1. ZrRu₂O₅ (Pmn2₁): r2SCAN enthalpy of formation -1.97 eV/atom
2. Na3Fe5O12 (I41/acd): r2SCAN+U bulk modulus 90 GPa